Computed values

When the reaction OH* + EtSH → SEt* + H2O (surface group's replacement) on α-cristobalite SiO2(101) with 4.9 single silanols per nm² (1.63 nm² cell) is calculated with HSE06-D3(BJ)//r²SCAN+rVV10 (remark: not checked against measurements), the transition-state energy relative to the adsorbed state is 1.62 eV, the TS energy vs. separated reactants is 0.93 eV and the ΔE‡_rev (adsorbed products) is 1.20 eV.
When the etch step (*Ge)2(*GeF)SiF + HF(g) → (*Ge)2SiF2 + *GeHF (HF breaking the Si-Ge dimer bond; Ge in place of three of the site's Si neighbours) on Si(100)(2×1)-F, one F atop each dimer atom (1.18 nm² cell) is calculated with RPBE//r²SCAN+rVV10 (remark: r2SCAN+rVV10 missed its lab check on barriers), the ΔE‡ relative to the adsorbed state is 1.32 eV, the E<sub>TS</sub> relative to the separated reactants is 1.28 eV and the reverse barrier is 2.13 eV.